crystal, space group, system, method, remark, a_iso(²⁷Al) [MHz], ²⁷Al anisotropic hyperfine constant b (A∥ = a + 2b) [MHz]
wurtzite AlN, "P63mc, no. 186", "Ir_Al, charge -2, spin 1, about C3v symmetry, nucleus: Al with 4 N at 1.84 to 1.92 Å, 2.76 Å from the atom with the most spin, mean of 3 alike", r²SCAN on HSE06 geometries, the isotropic part lacks core polarization, -0.93, 0.63
corundum (Al2O3), -, "Mo_Al, charge +2, spin 1/2, about C1 symmetry, nucleus: Al with 6 O at 1.80 to 2.06 Å, 2.89 Å from the atom with the most spin", r²SCAN on HSE06 geometries, the isotropic part lacks core polarization, 21.4, 1.27